DFT results

| crystal | system | theory | remark | electron work function [eV] |
|---|---|---|---|---|
| WPCl | neutral P-on-Cl antisite in a sheet, 36-atom cell | DFT-LDA | doubtful | 6.34 |
| CsCl-type ruthenium monosilicide | (110) face, 4.1 Å film | DFT-LDA | - | 5.07 |